formula  space group  system  theory  remark  effective mass of electrons [m_0]
C<sub>6</sub>H<sub>8</sub>N<sub>3</sub>S<sub>5</sub>Re  P-1  -  MGGAC  -  3.28
Ge<sub>4</sub>Se<sub>3</sub>Te  Pm  uniaxial strain ∥ [010]: +1.6%, transverse dimensions constant  r²SCAN+rVV10  doubtful  0.28